First-principles data

We ran transition-state theory on RPBE with r²SCAN+rVV10's prefactor on a single cobalt adatom on Cu(100) whose surface layer is a quarter In (remark: not checked against measurements; the adatom is metastable, as it's lower once it enters or rearranges the surface; the added element's arrangement is assumed; the prefactor is assumed, and may be tenfold off) and found that its surface exchange rate per path for the adatom at 25 °C is 1.3e+09 s⁻¹, its surface exchange rate per path for the adatom at 100 °C is 6.7e+09 s⁻¹, its surface exchange rate per path for the adatom at 250 °C is 4.4e+10 s⁻¹ and its surface exchange rate per path for the adatom at 400 °C is 1.3e+11 s⁻¹.